Calculated properties

Crystal & Symmetry & Theory & Absolute local spin moment on Mn including SOC [μB] & Absolute local spin moment on Pu including SOC [μB] & Total spin magnetic moment with spin-orbit coupling [μB per formula unit] \\
\hline
Mn1 Na4 Pu3 Se8 & R-3m, #166 & r2SCAN+rVV10 & 4.47 & 4.43 & 18.56 \\